Calculated properties

Formula & System & Functional & Remark & Arrhenius E_des for intact molecular desorption at 250 °C [eV] & Common logarithm of k_des in s⁻¹ for the molecularly adsorbed species leaving intact at 150 °C & Common logarithm of k_des in s⁻¹ for the molecularly adsorbed species leaving intact at 250 °C & Common logarithm of k_des in s⁻¹ for the molecularly adsorbed species leaving intact at 350 °C \\
\hline
amorphous HfO2 with 6.7 OH per nm² & tetraisopropoxohafnium adsorbed on a full inhibitor layer of (dimethylamino)trimethylsilane (bound by SiMe3(NMe2) + H* → SiC3H9* + C2H7N; 2.5 per nm²), less one molecule per cell,, 1.19 nm² cell & transition-state theory on HSE06-D3(BJ)//r2SCAN+rVV10 & not checked against measurements; one patch of a glass that a learned potential made; with estimated vibrations & 1.30 & 4.3 & 7.3 & 9.3 \\
amorphous Si3N4 with 4.3 NH2 and 4.3 NH per nm² & tricarbonyl(trimethylenemethane)ruthenium adsorbed on a full inhibitor layer of phenol (bound by phenol → C6H5O* + H*; 1.7 per nm²), 1.16 nm² cell & transition-state theory on optB88-vdW//r2SCAN+rVV10 & not checked against measurements; one patch of a glass that a learned potential made; the slab has a lower form; with estimated vibrations & 0.84 & 7.6 & 9.5 & 10.8 \\